Q: What does HSE06 give for Sc₂AsSe in P4/mmm?
A: The electronic density of states near the Fermi level (within about 0.2 eV) is 0.271 states/eV per atom and the Fermi velocity averaged over the Fermi surface is 8.596 10⁵ m/s.

Task: estimate the PBEsol result for MgAl₂O₄ spinel.
Answer: heat of formation -3.10 eV/atom
As measured, it has a formation enthalpy of -552.8 kcal/mol (spinel, 298 K).

Task: estimate the r2SCAN result for Sc₃N₂ in P-3m1 (+1.5% biaxial strain in the (0001) plane).
Answer: atomic volume 14.5 Å^3/atom

Task: estimate the HSE06 result for CdTiBr₆ in R-3.
Answer: heat of formation -1.16 eV/atom

Q: What does LDA give for AlGeSb in R-3m (on the lattice of GaGeSb)?
A: The computed band gap is 0.00 eV.

Q: What does PBEsol+SOC give for Li₂BaSnTe₂Se₂ in Fmm2 (on the lattice of Li2SrSnTe2Se2)?
A: The computed smallest valence-to-conduction band gap at the same k-point is 0.904 eV.

Q: What does PBEsol give for In₄N₃Sb in R3m?
A: The computed band gap is 0.00 eV.

Task: estimate the PET-OMat-S (machine-learned potential) result for LaAu₂Cd in Fm-3m.
Answer: heat of formation -0.68 eV/atom

Q: What does SevenNet-0 (machine-learned potential) give for BaSnSeTe in Pmm2?
A: The bulk modulus is 25 GPa.

Q: What does PBEsol give for Ni₃Ga₂Al in P-3m1?
A: The electronic density of states near the Fermi level (within about 0.2 eV) is 0.433 states/eV per atom, the direction-averaged Drude plasma frequency is 7.121 eV, the ab-plane unscreened plasma frequency is 7.160 eV, the free-carrier plasma energy in the c direction is 7.041 eV, the ρ0λ averaged over transport directions is 7.293 10⁻¹⁶ Ω m² and the basal-plane ρλ is 7.207 10⁻¹⁶ Ω m².

Q: What does EV93 give for K₂Se in Fdd2?
A: The average electronic part of the relative permittivity is 3.291 and the mean long-wavelength refractive index is 1.814.

Q: What does HSE06 give for NaAg₃HfS₄ in P-43m?
A: The computed smallest valence-to-conduction band gap at the same k-point is 2.986 eV.

Q: What does PBEsol give for CaZn₃S₂Se₂ in R3m?
A: The hole effective mass mh* harmonically averaged over directions is 0.601 m₀.

Task: estimate the r2SCAN+rVV10 result for Pt₃SSe₂Te₃ in P3m1.
Answer: heat of formation -0.39 eV/atom

Task: estimate the r2SCAN result for Zn₂Hg₂SeS₃ in P1 (remark: without LO-TO splitting).
Answer: highest optical phonon frequency at Γ 328 cm⁻¹

Task: estimate the PET-OMat-S (machine-learned potential) result for Ca2Mg2Au4AlGa in C222 (-1.5% biaxial strain in the (010) plane).
Answer: lowest zone-centre optic mode frequency (negative when imaginary) 32.39 cm⁻¹

Q: What does LDA give for SnIn₂S₂Te₂ in R3m?
A: The heat of formation is -0.42 eV/atom.

Task: estimate the PET-OMAD-S (machine-learned potential) result for K₂MgCdBi₂ in P-4m2.
Answer: elastic constant C44 9.45 GPa, Poisson's ratio from the Hill-averaged bulk and shear moduli 0.252, longitudinal sound speed in the polycrystalline material 2.602 km/s, transverse wave speed cT in a polycrystalline solid 1.499 km/s and Debye temperature from elastic constants 154.9 K

Task: estimate the CAM-B3LYP result for Li2MgCdN2 in R3m.
Answer: computed band gap 4.45 eV

Task: estimate the PBEsol result for B20 PtAl (+1.5% shear strain between [110] and [001]).
Answer: lowest zone-centre optic mode frequency (negative when imaginary) 98.45 cm⁻¹

Q: What does PET-OMAD-S (machine-learned potential) give for Mg₄Cd₃O₇ in I4/mmm?
A: The atomic volume is 11.2 Å^3/atom.

Q: What does HSE06 give for HgCdSn₂Se₄ in C2/m (remark: doubtful: the result may owe much to the strain of another method's geometry)?
A: The computed band gap is 0.41 eV.

Q: What does r2SCAN give for InAl₂P₃ in I-4m2 (-1% biaxial strain in the (001) plane)?
A: The lattice parameter a is 3.925 angstrom, the cell length c is 17.03 angstrom, the ρ is 3.313 g/cm³, the average nearest-neighbor distance is 2.396 angstrom, the shortest Al–neighbor distance in the first coordination shell is 2.368 angstrom and the longest Al bond length in the first coordination shell is 2.382 angstrom.

Task: estimate the AM05 result for ZrRuAg₂ in P4/mmm.
Answer: heat of formation -0.12 eV/atom

Q: What does r2SCAN give for CdZnHg₂STe₃ in Amm2 (-0.8% biaxial strain in the (001) plane)?
A: The atomic volume is 30.9 Å^3/atom.

Task: estimate the PET-MAD-S 1.6 (machine-learned potential) result for Mg₃CdF₈ in Immm.
Answer: heat of formation -3.49 eV/atom

Q: What does HSE06 give for NaCaLaBr₆ in P3 (on the lattice of NaSrLaBr6)?
A: The computed band gap is 5.11 eV.

Task: estimate the GLLB-SC result for Ga2AlSb3 in P63mc.
Answer: computed smallest valence-to-conduction band gap at the same k-point 0.526 eV

Q: What does mBEEF give for Ba2LuAsO6 in Fm-3m?
A: The atomic volume is 13.6 Å^3/atom.

Task: estimate the HSE06 result for In₃AlAsSb₃ in P3m1.
Answer: atomic volume 31.9 Å^3/atom

Task: estimate the r2SCAN result for stannite-type Cu₂ZnGeSe₄ (remark: without LO-TO splitting).
Answer: highest optical phonon frequency at Γ 264 cm⁻¹

Q: What does r2SCAN give for Cs₂NaInI₄ in P2/m (+3% biaxial strain in the (001) plane, other dimensions held)?
A: The lowest zone-centre optic mode frequency (negative when imaginary) is 13.97 cm⁻¹, the average electronic part of the relative permittivity is 3.252 and the mean long-wavelength refractive index is 1.803.